DFT results

trigonal ordered Cd0.5Hg0.5Te (P3m1), substitutional Tl impurity at the Hg site (Tl_Hg), site fraction 1/9
functional: optB86b-vdW
remark: doubtful
net spin magnetisation per cell: 0.499 μB
largest local spin magnetic moment μ_spin: 0.078 μB

tetragonal Ag2 Si1 Te4 Zn1 (I-42m), substitutional Sb impurity at the Si site (Sb_Si), site fraction 1/5
functional: r²SCAN
remark: doubtful
net spin magnetisation per cell: 0.253 μB
largest local spin magnetic moment μ_spin: 0.031 μB

ThPt4Ge12 (Im-3), neutral Th interstitial, 34-atom cell, from the pure elements
functional: HSE
remark: doubtful: it includes the strain energy of another functional's geometry
defect formation energy: -0.19 eV

orthorhombic Cr2 Mo1 N2 Pd2 W3 (Fmmm)
functional: MACE-MPA-0 (machine-learned potential)
formation energy from the elements: -0.13 eV per atom

trigonal Cu2 Ga2 Mg1 Sc1 (P-3m1), (11-20) face, 6.4 Å thick film
functional: r2SCAN+D3(BJ)
work function: 4.39 eV

cubic Ir3 Ru1 (Pm-3m), (111) face, 8.8 Å thick film
functional: PET-MAD-S 1.6 (machine-learned potential)
specific surface energy: 2.54 J m⁻²

tetragonal Be1 Te2 Zn1 (I-42d), (110) face, 8.3 Å thick film
functional: TM
ionization energy: 5.35 eV

rhombohedral C2 Mo1 Ti1 (R3m)
functional: vdW-DF-C09
density of states N(E) averaged over approximately EF ± 0.4 eV: 0.100 states/eV per atom

FeRhCu2 (I-4m2)
functional: GGA-PBEsol
density of states N(E) averaged over approximately EF ± 0.4 eV: 0.678 states/eV per atom
spin polarization near the Fermi level: -29.09 %
largest local spin magnetic moment μ_spin: 2.908 μB

CaAg2Zn2 (I4/mmm), (100) surface, 8.2 Å film
functional: GGA-PBEsol
specific surface energy: 0.92 J m⁻²

W3Al8, (100) film, about 13 Å thick ({320} on the underlying tetragonal axes)
functional: r²SCAN
density of states N(E) averaged over approximately EF ± 0.2 eV: 0.437 states/eV per atom

monoclinic Ge5 Te6 (C2/m), (110) face, 11.6 Å thick film
functional: GGA-PBEsol
remark: doubtful: the cells may differ in a second way, such as a distortion that only some of them made, so their differences needn't come from the stated change
work function: 4.69 eV